DFT results

SiO₂(101) (α-cristobalite, single SiOH: 4.9 nm⁻²), surface O atom (bonded to H and Si, and to Al of the adsorbate; 0.1 Å below the adsorbate-free surface's top heavy atom) beside the adsorbed product of the step O-AlMe(OiPr)* + O3 → O-AlMe(OCMe2-OOOH)* (earlier: AlMe2(OiPr) monomer binds at O-H and loses Me as CH4), adsorbed at an areal density of 0.61/nm² by r²SCAN+rVV10 (remark: the product may have lower forms) => bond length d(O-H) 0.97 angstrom, bond length d(O-Si) 1.69 angstrom, O–Al(ads) bond length 1.96 angstrom